{"formula": "amorphous Si3N4 with 4.3 NH2 and 4.3 NH per nm²", "case": "reaction Mo(CO)6 → MoC6O6(NH2)* (in which the surface's Si-N bond parts, with what it took from the surface in brackets) at a full inhibitor layer of 1,2,4-triazole (bound by triazole + NH2* → C2H2N3* + NH3; 3.4 per nm²), 1.16 nm² cell", "xc": "r²SCAN+rVV10", "remark": "not checked against measurements; its edge-sharing tetrahedra may be unusually reactive; one patch of a glass that a learned potential made; the slab has a lower form", "transition-state energy referenced to the reactants at infinite separation [eV]": 1.29, "ETS − EIS, with the adsorbed state as initial state (IS) [eV]": 1.95, "change in transition-state energy on inhibition, inhibited minus uninhibited, most favourable site on each surface [eV]": 0.29, "reaction energy to the adsorbed products, relative to the separated reactants [eV]": -0.41}
{"formula": "wurtzite AlN co-doped with Ca (4.17% of cation sites) and Hf (4.17% of cation sites)", "case": "zero stress, single Al44Ca2Hf2N48 SQS, monodomain state", "xc": "PBEsol", "remark": "not checked against measurements", "piezoelectric coefficient e33 [C/m2]": 1.80, "piezoelectric coefficient e31 [C/m2]": -0.66, "piezoelectric coefficient e15 [C/m2]": -0.35, "substrate-clamped piezoelectric coefficient (e31,f) [C/m2]": -1.35}
{"formula": "a-HfO2 with an OH site density of 6.7 sites/nm²", "case": "bis(dimethylamino)dimethylsilane adsorbed, 1.19 nm² periodic slab, gas held at 10 Pa", "xc": "transition-state theory on HSE06-D3(BJ)//r²SCAN+rVV10", "remark": "not checked against measurements; one patch of a glass that a learned potential made", "log10(θ) at adsorption-desorption equilibrium for the intact molecule, 250 °C, reactions ignored": -3.9}
{"formula": "gaseous MoO2F2", "case": "name: difluorodioxomolybdenum", "xc": "ωB97M-V//ωB97X-D3(BJ)", "proportion of Mo 4d character in the extra electron's orbital in the optimised anion structure [%]": 62, "proportion of O 2p character in the extra electron's orbital in the optimised anion structure [%]": 15, "proportion of F 2p character in the extra electron's orbital in the optimised anion structure [%]": 12, "proportion of Mo 5s character in the extra electron's orbital in the optimised anion structure [%]": 4, "fraction of the relaxed anion's excess-electron orbital outside the occupied free-atom shells [%]": 5, "rms radius of the added electron's orbital at the anion equilibrium geometry [Å]": 1.4}